Calculated properties

## Sr2IrZn7 intermetallic [P-4m2], neutral Zn vacancy (site 3 of 5), 30-atom cell
r2SCAN meta-GGA results
electronic density of states near the Fermi level (within about 0.4 eV): 0.469 states/eV per atom